DFT results

Zr8O3N (space group C2/m), (201) surface | r²SCAN | work function φ: 3.50 eV
Fe2MgCu3O8 (space group R-3m), (10-14) surface | r2SCAN+U+rVV10 | work function φ: 5.55 eV
AlY2Se (space group Cmcm), (010) surface | r²SCAN | work function φ: 3.15 eV
ErFeIr (space group Imma), (211) surface | r²SCAN | work function φ: 3.65 eV